With rev-vdW-DF2, we obtain for the CC(O)O/Mo(110) adsorption system a d_min(C–Mo), adsorbate C to surface Mo of 2.07 angstrom, a d_min(O–Mo), adsorbate O to surface Mo of 2.16 angstrom, a d(C–C) in the adsorbate of 1.43 angstrom and a max. C-O bond length (adsorbate) of 1.35 angstrom.